Simulation summary

The reaction HBr(g) → HBr(surface, split or whole) on HBr-adsorbed β-Si₃N₄(101̄0) (6.8 molecules/nm², initially bare) (1.32 nm² cell) was studied in HSE06//r2SCAN+rVV10 (remark: not checked against measurements; a rebuilt layer, which a real surface needn't reach), where its mean reaction energy between zero coverage and this coverage equals -2.41 eV and its mean reaction energy between 4.5 nm⁻² and this coverage equals -0.30 eV. The reaction O(surface) + Cl2(g) → 2 Cl(surface) + 1/2 O2(g) on tetragonal SrTiO₃(001) (TiO₂ termination), clean at the outset, after O→Cl exchange of 7.4 O per nm² with 2 Cl per O removed (1.21 nm² cell) was studied in r2SCAN+rVV10 (remark: not checked against measurements; a rebuilt layer, which a real surface needn't reach), where its mean reaction energy between zero coverage and this coverage equals -0.62 eV. The reaction HF(g) → HF(surface, split or whole) on reconstructed, F-bearing fluorinated monoclinic HfO₂(1̄11) surface with 4.6 HF adsorbed per nm² (1.31 nm² cell) was studied in r2SCAN+rVV10 (remark: not checked against measurements; a rebuilt layer, which a real surface needn't reach), where its mean reaction energy between zero coverage and this coverage equals -1.29 eV and its mean reaction energy between 3.1 nm⁻² and this coverage equals -1.10 eV. The reaction N(surface) + 3/2 F2(g) → 3 F(surface) + 1/2 N2(g) on initially bare GaN(101̄0) after substitution of 1.0 N per nm², each by 3 F (0.99 nm² cell) was studied in r2SCAN+rVV10 (remark: not checked against measurements), where its mean reaction energy between zero coverage and this coverage equals -11.75 eV. The reaction F(g) → F(surface) on initially bare Ir(100), after adsorbing 0.9 F per nm² (1.18 nm² cell) was studied in RPBE//r2SCAN+rVV10 (remark: r2SCAN+rVV10 missed its lab check), where its mean reaction energy between zero coverage and this coverage equals -3.33 eV. The reaction 1/2 Cl2(g) → Cl(surface) on initially clean Rh(100) after adsorption of 7.0 Cl atoms per nm² (1.15 nm² cell) was studied in RPBE//r2SCAN+rVV10 (remark: r2SCAN+rVV10 missed its lab check; r2SCAN+rVV10's magnetism here may be an artefact), where its mean reaction energy between zero coverage and this coverage equals -1.55 eV and its mean reaction energy between 3.5 nm⁻² and this coverage equals -1.29 eV. Within RPBE//r2SCAN+rVV10, the reaction H(surface) + HF(g) → F(surface) + H2(g) on Ge(100)-(2×1):H (one H on each dimer atom) with 4.7 H per nm² replaced by F (1.28 nm² cell) (remark: r2SCAN+rVV10 missed its lab check on metals) is found to have a mean reaction energy between zero coverage and this coverage of -0.23 eV and a mean reaction energy between 3.1 nm⁻² and this coverage of -0.14 eV. The reaction HCl(g) → HCl(surface, split or whole) on Si(111), with one H on each top Si atom, after adsorbing 1.7 HCl per nm² (1.15 nm² cell) was studied in r2SCAN+rVV10 (remark: this method missed its lab check on metals; a rebuilt layer, which a real surface needn't reach), where its mean reaction energy between zero coverage and this coverage equals -0.49 eV and its mean reaction energy between 0.9 nm⁻² and this coverage equals -0.68 eV. Within rev-vdW-DF2//r2SCAN+rVV10, the reaction H(surface) + 1/2 F2(g) → F(surface) + 1/2 H2(g) on 4H-SiC(000-1), with one H on each top C atom, after replacing 1.0 H per nm² by F (0.98 nm² cell) (remark: r2SCAN+rVV10 missed its lab check on metals; on the hexagonally stacked one of this polytype's two terraces) is found to have a mean reaction energy between zero coverage and this coverage of -1.45 eV. The reaction 1/2 Br2(g) → Br(surface) on Br-covered GaAs(110) at a coverage of 1.5 Br atoms/nm², starting from the clean surface (1.35 nm² cell) was studied in rev-vdW-DF2//r2SCAN+rVV10 (remark: r2SCAN+rVV10 missed its lab check on metals), where its mean reaction energy between zero coverage and this coverage equals -1.33 eV. Within r2SCAN+rVV10, the reaction O(surface) + Br2(g) → 2 Br(surface) + 1/2 O2(g) on α-Al₂O₃(11̄02) (initially bare) after replacement of 6.6 O/nm² with 2 Br per O (1.22 nm² cell) (remark: not checked against measurements; a rebuilt layer, which a real surface needn't reach) is found to have a mean reaction energy between zero coverage and this coverage of 1.03 eV. The reaction Cl(g) → Cl(surface) on initially clean Pd(111) after adsorption of 3.8 Cl atoms per nm² (0.79 nm² cell) was studied in r2SCAN+rVV10 (remark: this method missed its lab check; its electronic state is in doubt; r2SCAN+rVV10's magnetism here may be an artefact), where its mean reaction energy between zero coverage and this coverage equals -3.42 eV. Within r2SCAN+rVV10, the reaction O(surface) + 2 HF(g) → 2 F(surface) + H2O(g) on initially bare monoclinic WO3(001), after replacing 3.7 O per nm² by 2 F each (1.08 nm² cell) (remark: not checked against measurements; a rebuilt layer, which a real surface needn't reach) is found to have a mean reaction energy between zero coverage and this coverage of -1.02 eV and a mean reaction energy between 2.8 nm⁻² and this coverage of -1.20 eV. Within rev-vdW-DF2//r2SCAN+rVV10, the reaction 1/2 I2(g) → I(surface) on initially clean Ru(101̄0) after adsorption of 6.5 I atoms per nm² (0.92 nm² cell) (remark: r2SCAN+rVV10 missed its lab check; its electronic state is in doubt; r2SCAN+rVV10's magnetism here may be an artefact) is found to have a mean reaction energy between zero coverage and this coverage of -2.29 eV and a mean reaction energy between 4.4 nm⁻² and this coverage of -1.94 eV. Within rev-vdW-DF2//r2SCAN+rVV10, the reaction O(surface) + F2(g) → 2 F(surface) + 1/2 O2(g) on rearranged form of fluorinated hexagonal La2O3(0001), with F, after replacing 0.8 O per nm² by 2 F each (1.20 nm² cell) (remark: not checked against measurements) is found to have a mean reaction energy between zero coverage and this coverage of -4.61 eV. Within rev-vdW-DF2//r2SCAN+rVV10, the reaction F(g) → F(surface) on F-covered HfN(100) at a coverage of 19.6 F atoms/nm², starting from the clean surface (0.81 nm² cell) (remark: not checked against measurements; a rebuilt layer, which a real surface needn't reach; the slab may be too thin) is found to have a mean reaction energy between zero coverage and this coverage of -5.66 eV.